According to r2SCAN, BaScCuSe₃ in Cmcm has a density of 5.533 g/cm³, a mean distance to the nearest neighbour of 2.613 Å, a lattice constant a of 4.061 Å, a lattice constant b of 13.93 Å, a lattice constant c of 10.25 Å and a mean distance from the Se site to its first shell of neighbours of 2.530 Å.

At the r2SCAN level, CaZrCu₂ in P4/mmm shows a density of 5.469 g/cm³, a mean distance to the nearest neighbour of 2.840 Å, a lattice constant a of 3.377 Å, a lattice constant c of 6.880 Å and a mean distance from the Cu site to its 13 nearest neighbours of 3.068 Å.

At the PBEsol level, Ge₂AlTaO₆ in Pmm2 shows a density of 6.374 g/cm³, a mean distance to the nearest neighbour of 1.890 Å, a lattice constant a of 3.787 Å, a lattice constant b of 7.638 Å, a lattice constant c of 4.046 Å and a mean distance from the Ge site to its 12 nearest neighbours of 2.709 Å.

According to PBEsol, Li₂Ge in Cmcm has a density of 3.190 g/cm³, a mean distance to the nearest neighbour of 2.643 Å, a lattice constant a of 4.503 Å, a lattice constant b of 8.617 Å, a lattice constant c of 4.642 Å and a mean distance from the Ge site to its 14 nearest neighbours of 2.871 Å.

According to r2SCAN, Ti2V3Cu in R-3m has a density of 6.028 g/cm³, a mean distance to the nearest neighbour of 2.579 Å, a lattice constant a of 4.843 Å, a lattice constant c of 12.70 Å and a mean distance from the Cu site to its 6 nearest neighbours of 2.536 Å.

According to PBEsol, Ta5Zn in P-62m has a density of 15.44 g/cm³, a mean distance to the nearest neighbour of 2.882 Å, a lattice constant a of 4.997 Å, a lattice constant c of 4.824 Å and a mean distance from the Ta site to its 12 nearest neighbours of 2.908 Å.

According to HSE06, ZnTl2SiP4 in I-42m has a density of 5.683 g/cm³, a mean distance to the nearest neighbour of 2.367 Å, a lattice constant a of 5.689 Å, a lattice constant c of 11.31 Å and a mean distance from the Tl site to its 4 nearest neighbours of 2.574 Å.

According to r2SCAN, Sc₃Bi₂ in R3̄m has a density of 6.762 g/cm³, a mean distance to the nearest neighbour of 2.972 Å, a lattice constant a of 6.593 Å, a lattice constant c of 21.64 Å and a mean distance from the Sc site to its 11 nearest neighbours of 3.226 Å.

At the r2SCAN level, Al₃As₂Sb in Cmc2₁ shows a density of 3.911 g/cm³, a mean distance to the nearest neighbour of 2.492 Å, a lattice constant a of 4.122 Å, a lattice constant b of 21.43 Å, a lattice constant c of 6.779 Å and a mean distance from the Al site to its 4 nearest neighbours of 2.533 Å.

According to r2SCAN, Ni₆Ga₄MgAl in I4/mmm has a density of 7.777 g/cm³, a mean distance to the nearest neighbour of 2.483 Å, a lattice constant a of 4.109 Å, a lattice constant c of 17.26 Å and a mean distance from the Mg site to its 14 nearest neighbours of 2.708 Å.

At the r2SCAN level, CaLiAl in P-62m shows a density of 1.601 g/cm³, a mean distance to the nearest neighbour of 3.022 Å, a lattice constant a of 8.050 Å, a lattice constant c of 4.103 Å and a mean distance from the Li site to its 12 nearest neighbours of 3.318 Å.

According to r2SCAN, Lu2YAlO6 in R-3 has a density of 7.578 g/cm³, a mean distance to the nearest neighbour of 2.017 Å, a lattice constant a of 5.619 Å, a lattice constant c of 13.51 Å and a mean distance from the Lu site to its 6 nearest neighbours of 2.275 Å.

According to r2SCAN, HfNbW₂C₄ in Cmmm has a density of 12.96 g/cm³, a mean distance to the nearest neighbour of 2.213 Å, a lattice constant a of 6.304 Å, a lattice constant b of 8.880 Å, a lattice constant c of 3.146 Å and a mean distance from the W site to its 6 nearest neighbours of 2.224 Å.

At the r2SCAN level, TaNb₄ in R3̄m shows a density of 10.18 g/cm³, a mean distance to the nearest neighbour of 2.837 Å, a lattice constant a of 4.674 Å, a lattice constant c of 14.29 Å and a mean distance from the Nb site to its 8 nearest neighbours of 2.858 Å.

At the HSE06 level, Ga4PAsSb2 in Pmm2 shows a density of 5.194 g/cm³, a mean distance to the nearest neighbour of 2.516 Å, a lattice constant a of 4.143 Å, a lattice constant b of 4.144 Å, a lattice constant c of 11.70 Å and a mean distance from the Ga site to its 4 nearest neighbours of 2.538 Å.

According to r2SCAN, W₄MoAl in P4/mmm has a density of 15.19 g/cm³, a mean distance to the nearest neighbour of 2.723 Å, a lattice constant a of 3.221 Å, a lattice constant c of 9.046 Å and a mean distance from the W site to its 14 nearest neighbours of 2.911 Å.

At the r2SCAN level, ZrMoW₂N₂ in Amm2 shows a density of 12.22 g/cm³, a mean distance to the nearest neighbour of 2.058 Å, a lattice constant a of 2.979 Å, a lattice constant b of 7.009 Å, a lattice constant c of 7.586 Å and a mean distance from the Mo site to its 3 nearest neighbours of 2.106 Å.

According to r2SCAN, NiIn₂ in Fm3̄m has a density of 8.172 g/cm³, a mean distance to the nearest neighbour of 2.670 Å, a lattice constant a of 6.165 Å and a mean distance from the Ni site to its 8 nearest neighbours of 2.670 Å.

According to r2SCAN, PbGe₅ in P3m1 has a density of 6.130 g/cm³, a mean distance to the nearest neighbour of 2.502 Å, a lattice constant a of 4.161 Å, a lattice constant c of 10.31 Å and a mean distance from the Pb site to its 4 nearest neighbours of 2.665 Å.

At the r2SCAN level, Li₃PS₄ in P4̄3m shows a density of 1.909 g/cm³, a mean distance to the nearest neighbour of 2.200 Å, a lattice constant a of 5.390 Å and a mean distance from the Li site to its 4 nearest neighbours of 2.441 Å.

According to PBEsol, ZrGaTl₂ in I4/mmm has a density of 11.12 g/cm³, a mean distance to the nearest neighbour of 2.937 Å, a lattice constant a of 4.153 Å, a lattice constant c of 9.862 Å and a mean distance from the Tl site to its 12 nearest neighbours of 3.128 Å.

According to r2SCAN, Si6C4SnGe in Cm has a density of 3.797 g/cm³, a mean distance to the nearest neighbour of 1.960 Å, a lattice constant a of 18.67 Å, a lattice constant b of 3.405 Å, a lattice constant c of 5.915 Å and a β of the conventional cell of 108.4 °.

At the PBEsol level, MgNiGa in I4mm shows a density of 5.885 g/cm³, a mean distance to the nearest neighbour of 2.531 Å, a lattice constant a of 3.075 Å, a lattice constant c of 9.116 Å and a mean distance from the Ni site to its 4 nearest neighbours of 2.441 Å.

According to r2SCAN, BeZn₃Te₂S₂ in C2 has a density of 4.903 g/cm³, a mean distance to the nearest neighbour of 2.305 Å, a lattice constant a of 12.44 Å, a lattice constant b of 5.647 Å, a lattice constant c of 5.618 Å and a β of the conventional cell of 115.9 °.

At the PBEsol level, Zn5S3Se2 in R-3m shows a density of 5.752 g/cm³, a mean distance to the nearest neighbour of 2.537 Å, a lattice constant a of 3.606 Å, a lattice constant c of 44.68 Å and a mean distance from the Zn site to its 6 nearest neighbours of 2.561 Å.

At the r2SCAN level, Ni2CuGa in I-4m2 shows a density of 9.155 g/cm³, a mean distance to the nearest neighbour of 2.516 Å, a lattice constant a of 3.591 Å, a lattice constant c of 7.052 Å and a mean distance from the Ga site to its 12 nearest neighbours of 2.524 Å.

According to PBEsol, La2AgMg in Amm2 has a density of 6.211 g/cm³, a mean distance to the nearest neighbour of 3.102 Å, a lattice constant a of 4.924 Å, a lattice constant b of 3.493 Å, a lattice constant c of 12.74 Å and a mean distance from the La site to its 7 nearest neighbours of 3.339 Å.

According to r2SCAN, HfAuIn in F-43m has a density of 12.29 g/cm³, a mean distance to the nearest neighbour of 2.781 Å, a lattice constant a of 6.422 Å and a mean distance from the Hf site to its 4 nearest neighbours of 2.781 Å.

At the PBEsol level, ScSeF in Cmcm shows a density of 4.441 g/cm³, a mean distance to the nearest neighbour of 2.282 Å, a lattice constant a of 5.253 Å, a lattice constant b of 10.70 Å, a lattice constant c of 3.802 Å and a mean distance from the Sc site to its 3 nearest neighbours of 2.148 Å.

At the r2SCAN level, Pb₂Hg₂S₃Se in R3̄m shows a density of 8.485 g/cm³, a mean distance to the nearest neighbour of 2.868 Å, a lattice constant a of 4.105 Å, a lattice constant c of 39.85 Å and a mean distance from the Hg site to its 6 nearest neighbours of 2.809 Å.

According to r2SCAN, Ba₄RhAsCl₂ in P2/m has a density of 4.726 g/cm³, a mean distance to the nearest neighbour of 3.174 Å, a lattice constant a of 7.984 Å, a lattice constant b of 4.617 Å, a lattice constant c of 8.067 Å and a β of the conventional cell of 109.4 °.

At the r2SCAN level, Sc2TiSnO7 in Cm shows a density of 4.045 g/cm³, a mean distance to the nearest neighbour of 1.908 Å, a lattice constant a of 6.464 Å, a lattice constant b of 9.008 Å, a lattice constant c of 5.288 Å and a β of the conventional cell of 100.8 °.